First-principles data

At the one-shot HSE06 on r2SCAN+rVV10 orbitals and geometries level, a free-standing (001) slab of polar orthorhombic (Pca21) ZrO2 with 6 cation layers (polar along c, each face with 1 NH in place of 1 O per 27 Å² surface cell, polarity labels refer to the as-cut slab) (remark: not checked against measurements; the film left that phase as it relaxed, and what it became depends on the search; sensitive to the arrangement of H; the k-mesh can miss a band edge) shows an ionisation potential at the positive polar surface of 6.09 eV, an ionization energy (IE) at the face with negative polarization charge of 6.09 eV, an EA (positive polar face) of 2.02 eV, an electron affinity (negative polarization face) of 2.01 eV and a calculated E_gap (counting any surface states) of 4.08 eV.
At the RPBE on rescaled r2SCAN geometries level, a single O atom inserted into amorphous WN (averaged over cells, excluding ZPE) (remark: not checked against measurements; the glass itself settled at a site, which makes this unsure; one hop may have a higher saddle; an unconverged hop may be higher; leaves out a cell with no converged saddle; for H in metallic glasses such barriers are mostly above the measured ones; a learned potential made the glass) shows a diffusion activation energy of 2.03 eV.
According to ωB97X-D3(BJ), gaseous TaF4(OiPr) (name: tetrafluoro(isopropoxo)tantalum) has a Hirshfeld charge on Ta of 0.96 e, a min. signed Hirshfeld charge on one F atom of -0.25 e, a most positive Hirshfeld charge on a single F atom of -0.23 e and a net charge on the O-i-Pr group from Hirshfeld population analysis of 0.01 e.
At the r2SCAN+rVV10 level, wurtzite GaN with Zr on 6.25% of the cation sites and compensating vacancies on 2.08% of the cation sites (stress-free, one quasi-random Ga44Zr3N48 cell, uniform polarization reversal through the layered hexagonal structure) shows a mean distance moved by the anions relative to the cations of 1.244 Å and a Z* of an anion averaged over its travel of -2.97 e.
At the r2SCAN-D4//ωB97X-D3(BJ) level, gaseous ZnCl(OAc) (name: (acetato)chlorozinc) (remark: not checked against measurements) shows a vertical IE of 10.11 eV, an AIE (cation rearranges) of 10.12 eV, an adiabatic electron affinity of 0.94 eV and an anion vertical electron detachment energy (VEDE) of 2.23 eV.
At the DFT-PBEsol level, the point defect Na_In in zinc-blende InP (net charge -2 e) (remark: its small supercell probably lowers the symmetry) shows an on-site force constant of Na along the softest direction of 4.0 eV/Å², a middle eigenvalue of the on-site force-constant matrix of Na of 4.2 eV/Å² and a largest eigenvalue of the on-site force-constant matrix of Na of 4.3 eV/Å².
According to DFT-PBEsol, Sb_5 on bare β-Mo2N-type tetragonal W2N(001) (lowest-energy flat-lying configuration) (remark: the surface is metastable, as it has a lower form) has a shortest Sb-Sb bond length in the cluster of 2.80 Å, a distance to the nearest surface W atom of 2.78 Å, a total Bader charge of the cluster of -0.91 e, a ms of the cluster (Hirshfeld, net) of 0.0 μB and an E_adh, frozen free-cluster reference (positive = bound) of 17.99 eV.
According to transition-state theory on optB88-vdW//r2SCAN+rVV10, the reaction [C2H3O2]* + Mo(C6H6)2 → [C2H3O2]Mo(C6H6)* + C6H6 at a full inhibitor layer of acetic acid (bound by AcOH + OH* → C2H3O2* + H2O; 3.4 per nm²) on amorphous SiO2 surface with an OH density of 4.1 nm⁻² (1.45 nm² periodic slab, gas held at 10 Pa) (remark: not checked against measurements; from a constrained structure, not a true saddle; one patch of a glass that a learned potential made; the slab has a lower form; with estimated vibrations) has an activation energy for reaction out of the adsorbed state from the Arrhenius equation at 250 °C of 1.79 eV and a lg(k/s⁻¹) for the reaction starting from the adsorbed state, 250 °C of -5.2.
At the B3LYP-D4/C-PCM level, the second intermediate in the aqueous cleavage of the Si-Si bond of SiHF2-SiH3 (a cluster model of silicon) by OH⁻ (3 further explicit waters, etchant at 1 mol/L, associative path; at this point: with the bond broken and a new group on the center) shows a r(Si–Si_leaving) of 4.143 Å, a silicon–oxygen distance in the new bond of 1.597 Å and an entering group–reaction centre–leaving group bond angle of 90 deg.
According to ωB97X-D3(BJ), gaseous AlF(NH2)2⁻ (doublet, anion of: diamidofluoroaluminium) (remark: the ion is at best metastable) has a zero-point energy of 1.410 eV, a harmonic frequency of the softest vibrational mode of 100 cm-1 and a highest harmonic frequency of 3642 cm-1.
According to scalar-relativistic r2SCAN, the Cu–W pair (neutral atoms, isolated) (putative electronic ground state) has an ε_HOMO(R = 1.4 Å) of -4.54 eV, an ε_HOMO(R = 1.5 Å) of -4.52 eV, an ε_HOMO(R = 1.6 Å) of -4.53 eV, an ε_HOMO(R = 1.8 Å) of -4.46 eV, an ε_HOMO(R = 2 Å) of -4.37 eV and an ε_HOMO(R = 2.2 Å) of -4.38 eV.
At the ωB97M-V//ωB97X-D3(BJ) level, the reactant complex of the gas-phase ligand exchange Cu(acac)2 + SiH2Cl2 → Cu(acac)Cl + SiH2ClOC(CH3)(CHC(CH3)(O)) (doublet; acac: acetylacetonate) (remark: not checked against measurements) shows an enthalpy relative to the separated reactants at 298 K of -26.8 kJ mol⁻¹.
According to DFT-r2SCAN, GaN (wurtzite), Sc content 33.3% of cation sites ((0001) film, εxx = εyy = +2%, single SQS cell (Ga32Sc16N48)) (remark: not checked against measurements) has a kt² of 17.9 %.
According to dielectric-dependent range-separated hybrid r2SCAN, a pair of nitrogen atoms replacing neighboring sulfur atoms on opposite faces of a free-standing 2H-phase WS2 monolayer has a q at EF = E_VBM + Eg/2 of 0.00 e, a largest stable q (signed) of 0.00 e and a lowest thermodynamically stable charge state of -2 e.
At the DFT-r2SCAN level, the Σ5 (310)[001] symmetric tilt coincidence-site-lattice boundary in CsCl-type IrAl with P occupying the Al site (area per solute atom of 0.85 nm²) (remark: not checked against measurements) shows a segregation energy at the most stable site, relative to a substitutional site in bulk IrAl (negative = favorable segregation) of -2.30 eV.
According to optB88-vdW//rev-vdW-DF2, SiBr3N(CH3)2* on Si-terminated TaSi2(10-12) (remark: the same calculation in rev-vdW-DF2 missed its lab check on binding energies) has a harmonic-oscillator adsorption free energy at 10 Pa, 200 °C of 0.53 eV, a harmonic-oscillator adsorption free energy at 10 Pa, 300 °C of 0.82 eV and a harmonic-oscillator adsorption free energy at 10 Pa, 400 °C of 1.11 eV.
According to ωB97X-D3(BJ), gaseous NbO2F⁺ (doublet, cation of: fluorodioxoniobium) has a maximum Hirshfeld spin population ρs(O) of 0.89 and an unpaired spin population on fluorine from Hirshfeld analysis of -0.01.
According to r2SCAN+rVV10, polar orthorhombic (space group No. 29) Hf0.5Zr0.5O2 with Al on 6.25% of cation sites, compensating V_O on 1.56% and uncompensated V_O on 3.12% of O sites (fully relaxed, single Hf15Zr15Al2O61 SQS) (remark: not checked against measurements; uncertain, as one strain is very soft) has a bulk modulus K (VRH) of 201 GPa and a polycrystalline shear modulus in the Hill approximation of 95 GPa.
According to DFT (LDA), Al-doped rutile TiO2 with 2 Al replacing Ti and 1 O vacancy per 8 formula units (most stable ordering identified (Cm), optimized at zero stress, undistorted rutile axes labeled so that a ≤ b) (remark: the same calculation in PBEsol on the r2SCAN+rVV10 structure missed its lab check; a lower form of the rutile cell exists) has an a-axis high-frequency permittivity ε∞ of 5.63, a high-frequency dielectric constant along b of 5.63 and a clamped-ion dielectric constant in the c direction of 6.55.
According to ωB97M-V/C-PCM//B3LYP-D4, the aqueous cleavage of the Si-O bond of Si(CH3)3-OSi(OH)3 (a cluster model of a silylated oxide or low-k film) by water (helped by H2PO4⁻) (direct mechanism with no adduct intermediate, 3 additional explicit waters, etchant concentration 1 mol/L) (remark: this method missed its lab check) has a Gibbs free energy of association of the separated reactants into the reactant complex at 25 °C of 1.0 kJ mol⁻¹, an activation free energy with respect to the isolated reactants at 25 °C (Si–O scission with new Si–O bond formation and 4 H transfers) of 120.8 kJ mol⁻¹ and a Gibbs free energy of the product complex relative to the separated reactants at 25 °C of 11.1 kJ mol⁻¹.
According to DFT-r2SCAN, YMgCu4 (F-43m) (remark: not checked against measurements) has a resistivity–mean free path product, constant-λ approximation of 13.2 ×10⁻¹⁶ Ω m².
According to HSE06 on r2SCAN geometries, a Ga atom (bonded to 4 O; 2.73 Å from the defect) at interstitial H (charge -1; as a hydroxyl; nearest metals Zn at 2.4 Å, Zn at 2.4 Å, In at 2.7 Å, In at 2.7 Å and Ga at 2.7 Å) in amorphous In-Ga-Zn-O (In:Ga:Zn = 5:1:3) (remark: such values missed their lab check; a learned potential made the glass; it may ionize in a larger cell; metals trap two of the electrons, and in HSE06 such forms are almost never as stable as charge +1; the sign means little, as η is near 1) has a nuclear quadrupole coupling constant C_Q of ⁷¹Ga of 14.7 MHz.
According to scalar-relativistic PBE0, an isolated pair of neutral Be and As atoms (lowest electronic state found, head-on collision, by centre-of-mass energy) (remark: not checked against measurements) has a minimum approach distance at an energy of 1 eV of 1.583 Å, a minimum approach distance at an energy of 3 eV of 1.473 Å, a minimum approach distance at an energy of 10 eV of 1.254 Å, a minimum approach distance at an energy of 30 eV of 0.989 Å, a minimum approach distance at an energy of 100 eV of 0.707 Å and a minimum approach distance at an energy of 300 eV of 0.505 Å.
At the LAK on r2SCAN geometries level, an In atom (bonded to 5 O; 3.61 Å from the defect) at an O vacancy holding one H (charge +1; as H on metal; the missing O was bonded to 3 In; nearest metals In at 2.0 Å, In at 2.3 Å, In at 2.4 Å, In at 3.1 Å and In at 3.6 Å) in amorphous In-Ga-Zn-O (In:Ga:Zn = 10:1:1) (remark: such values missed their lab check, which had only other elements; a learned potential made the glass) shows a ¹¹⁵In NQCC (C_Q) of -131 MHz.